compound & space group & case & theory & result \\
\hline
Ta$_{2}$HfS$_{2}$Se$_{4}$ & P3m1 & at 2 gigapascals & r2SCAN+D3(BJ) & lattice constant a 3.443 Å; lattice constant c 19.02 Å; density 7.826 g/cm³; mean distance to the nearest neighbour 2.568 Å; shortest distance from Hf to its first shell of neighbours 2.527 Å; longest distance from Hf to its first shell of neighbours 2.530 Å \\
C$_{2}$H$_{8}$ClN$_{5}$O & P$\bar{1}$ & under uniaxial strain of -4.5% in the [001] direction & r2SCAN+D3(BJ) & lattice constant a 6.275 Å; lattice constant b 6.215 Å; lattice constant c 8.360 Å; density 1.594 g/cm³; mean distance to the nearest neighbour 1.138 Å; shortest distance from N to its first shell of neighbours 1.017 Å \\